Computed values

Calculations on NbS3-I (space group P-1) (at 600 K) with r2SCAN+rVV10 yield a median speed (heat carriers along the worst direction) of 1.5 km/s and a median lifetime (heat carriers along the worst direction) of 33 ps.
With r2SCAN, we obtain for KCrSnS4 (space group Pm) (at 300 K) a median speed (heat carriers along the best direction) of 2.4 km/s and a median lifetime (heat carriers along the best direction) of 6.6 ps.
Calculations on BiMnSe₃ (space group #11) (300 K) with r2SCAN+rVV10 yield a median speed (heat carriers along the best direction) of 1.1 km/s and a median lifetime (heat carriers along the best direction) of 2.5 ps.
Calculations on CsPrHgSe₃ (space group #63) (300 K) with r2SCAN+rVV10 yield a median speed (heat carriers along the best direction) of 1.2 km/s and a median lifetime (heat carriers along the best direction) of 8.0 ps.
With r2SCAN+rVV10, we obtain for AlGeTe₃ (space group #162) (300 K) a median speed (heat carriers along the best direction) of 1.8 km/s and a median lifetime (heat carriers along the best direction) of 18 ps.
Calculations on As₂Se₃ (space group #12) (300 K) with r2SCAN+rVV10 yield a median speed (heat carriers along the worst direction) of 1.3 km/s and a median lifetime (heat carriers along the worst direction) of 20 ps.
Calculations on Sr4Mn3O8Cl2 (space group I4/mmm) (at 300 K) with r2SCAN+U+rVV10 yield a median speed (heat carriers along the best direction) of 2.7 km/s and a median lifetime (heat carriers along the best direction) of 6.1 ps.
With r2SCAN, we obtain for CdSbS2Cl (space group Pnma) (at 300 K) a median speed (heat carriers along the best direction) of 1.5 km/s and a median lifetime (heat carriers along the best direction) of 2.8 ps.
With r2SCAN+rVV10, we obtain for CaFe2O4-type BaDy₂S₄ (300 K) a median speed (heat carriers along the worst direction) of 1.6 km/s and a median lifetime (heat carriers along the worst direction) of 27 ps.
Calculations on YAuTe₂ (space group #160) (300 K) with r2SCAN+rVV10 yield a median speed (heat carriers along the best direction) of 1.1 km/s and a median lifetime (heat carriers along the best direction) of 18 ps.
With r2SCAN+rVV10, we obtain for GeSe (space group #166) (600 K) a median speed (heat carriers along the best direction) of 1.7 km/s and a median lifetime (heat carriers along the best direction) of 6.8 ps.
With r2SCAN+U, we obtain for Fe₆O₇F₅ (space group #5) (300 K) a median speed (heat carriers along the best direction) of 3.0 km/s and a median lifetime (heat carriers along the best direction) of 6.2 ps.
Calculations on CaNi2O3(O2) (space group Pmmn) (at 300 K) with r2SCAN+U yield a median speed (heat carriers along the worst direction) of 2.3 km/s and a median lifetime (heat carriers along the worst direction) of 11 ps.
With r2SCAN+rVV10, we obtain for AlSiSe₃ (space group #162) (600 K) a median speed (heat carriers along the worst direction) of 1.9 km/s and a median lifetime (heat carriers along the worst direction) of 25 ps.
With r2SCAN, we obtain for RbCr3S3 (space group P63/m) (at 300 K) a median speed (heat carriers along the best direction) of 2.0 km/s and a median lifetime (heat carriers along the best direction) of 3.7 ps.
With r2SCAN, we obtain for SrMgAsF (space group #129) (300 K) a median speed (heat carriers along the worst direction) of 2.1 km/s and a median lifetime (heat carriers along the worst direction) of 30 ps.
With r2SCAN+U, we obtain for MnSb₂O₆ (space group #162) (300 K) a median speed (heat carriers along the worst direction) of 1.9 km/s and a median lifetime (heat carriers along the worst direction) of 12 ps.
Calculations on RbVBr3 (space group P63cm) (at 300 K) with r2SCAN+U+rVV10 yield a median speed (heat carriers along the best direction) of 1.2 km/s and a median lifetime (heat carriers along the best direction) of 1.5 ps.
Calculations on KTbGeS₄ (space group #4) (600 K) with r2SCAN+rVV10 yield a median speed (heat carriers along the best direction) of 1.8 km/s and a median lifetime (heat carriers along the best direction) of 3.9 ps.
Calculations on Na2Cu2Si4O11 (space group P-1) (at 600 K) with r2SCAN yield a median speed (heat carriers along the worst direction) of 1.5 km/s and a median lifetime (heat carriers along the worst direction) of 0.84 ps.
With r2SCAN, we obtain for ZrS (space group #129) (300 K) a median speed (heat carriers along the worst direction) of 1.5 km/s and a median lifetime (heat carriers along the worst direction) of 2.9 ps.
Calculations on NbO₂ (space group #2) (300 K) with r2SCAN yield a median speed (heat carriers along the worst direction) of 2.0 km/s and a median lifetime (heat carriers along the worst direction) of 9.7 ps.
With r2SCAN+rVV10, we obtain for Rb₂PbTh₂Te₆ (space group #12) (300 K) a median speed (heat carriers along the worst direction) of 0.71 km/s and a median lifetime (heat carriers along the worst direction) of 15 ps.
With r2SCAN, we obtain for KSmF₄ (space group #62) (300 K) a median speed (heat carriers along the best direction) of 2.0 km/s and a median lifetime (heat carriers along the best direction) of 3.6 ps.
With r2SCAN, we obtain for Ca₂ScAlS₅ (space group #36) (300 K) a median speed (heat carriers along the worst direction) of 2.4 km/s and a median lifetime (heat carriers along the worst direction) of 8.0 ps.
Calculations on CrI3 (space group R-3) (at 300 K) with r2SCAN+U+rVV10 yield a median speed (heat carriers along the best direction) of 1.2 km/s and a median lifetime (heat carriers along the best direction) of 15 ps.
Calculations on BaCo₂(PO₄)₂ (space group #148) (600 K) with r2SCAN+U yield a median speed (heat carriers along the worst direction) of 1.8 km/s and a median lifetime (heat carriers along the worst direction) of 4.8 ps.
Calculations on beta-NiC₂O₄ (600 K) with r2SCAN+U yield a median speed (heat carriers along the best direction) of 3.3 km/s and a median lifetime (heat carriers along the best direction) of 1.8 ps.
With r2SCAN+rVV10, we obtain for HfTe₃ (space group #11) (300 K) a median speed (heat carriers along the best direction) of 1.4 km/s and a median lifetime (heat carriers along the best direction) of 16 ps.
With r2SCAN, we obtain for KNpN₂ (space group #12) (600 K) a median speed (heat carriers along the worst direction) of 1.8 km/s and a median lifetime (heat carriers along the worst direction) of 10 ps.
Calculations on Sr₂MnGaTe₅ (space group #36) (300 K) with r2SCAN+rVV10 yield a median speed (heat carriers along the best direction) of 1.1 km/s and a median lifetime (heat carriers along the best direction) of 5.8 ps.
Calculations on AlVMoO₇ (space group #62) (600 K) with r2SCAN yield a median speed (heat carriers along the best direction) of 3.2 km/s and a median lifetime (heat carriers along the best direction) of 0.69 ps.